According to r2SCAN, monoclinic LaMgO6SrTa [P21] has a magnetization M of 0.0 μ_B/atom.

At the r2SCAN level, monoclinic ordered Hf0.5Ti2.5N2 [C2/m] shows a magnetization M of 0.0 μ_B/atom.

According to r2SCAN, cubic Al4InLiS8 [F-43m] has a magnetization M of 0.0 μ_B/atom.

At the r2SCAN level, rhombohedral Al3Pd4Zn [R-3m] shows a magnetization M of 0.0 μ_B/atom.

According to OFR2, tetragonal Co3Fe2 [I4/mmm] has a magnetization M of 2.1 μ_B/atom.

According to r2SCAN, rhombohedral IGZO [R3m] has a magnetization M of 0.0 μ_B/atom.

At the r2SCAN level, rhombohedral Rh4Ru [R-3m] shows a magnetization M of 0.0 μ_B/atom.

According to r2SCAN, hexagonal InNiPr [P-62m] (remark: 4f moments left out) has a magnetization M of 0.0 μ_B/atom.

At the r2SCAN level, tetragonal Ga5Ti2 [P4/mbm] (remark: the magnetic order is undecided) shows a magnetization M of 0.0 μ_B/atom.

According to r2SCAN, tetragonal LiSbZr [P4/nmm] has a magnetization M of 0.0 μ_B/atom.

According to r2SCAN, MgNi7S16 [R-3] has a magnetization M of 0.1 μ_B/atom.

According to r2SCAN, tetragonal O4PaY [I41/amd] has a magnetization M of 0.0 μ_B/atom.

According to r2SCAN+rVV10, monoclinic Ag8Cd4CoS4Se12Sn3 [Cm] has a magnetization M of 0.1 μ_B/atom.

According to r2SCAN+U, NiV3O8 [P1] (remark: the magnetic order is undecided) has a magnetization M of 0.2 μ_B/atom.

According to r2SCAN, Mn3FeAl4 [P4/mmm] has a magnetization M of 0.1 μ_B/atom.

At the r2SCAN+rVV10 level, trigonal Pt2S3Tl [P-3m1] shows a magnetization M of 0.0 μ_B/atom.

At the HSE06 level, Zn2Al2S5 [P21] shows a magnetization M of 0.0 μ_B/atom.

At the r2SCAN+U level, ZnRuO4 [P2/c] shows a magnetization M of 0.0 μ_B/atom.

According to r2SCAN+rVV10, orthorhombic silver orthothiophosphate [Pmn21] has a magnetization M of 0.0 μ_B/atom.

According to PBEsol, monoclinic NiRhSb6 [C2/m] has a magnetization M of 0.0 μ_B/atom.

According to PBEsol, tetragonal Mg9Pt2Sr [I41/amd] has a magnetization M of 0.0 μ_B/atom.

At the HSE06+D3 level, tetragonal CuGa2LiTe4 [I-4] shows a magnetization M of 0.0 μ_B/atom.

At the r2SCAN level, orthorhombic Ac2BiTe [Pmmn] shows a magnetization M of 0.0 μ_B/atom.

At the r2SCAN level, orthorhombic Fe13Tc3 [Amm2] shows a magnetization M of 2.0 μ_B/atom.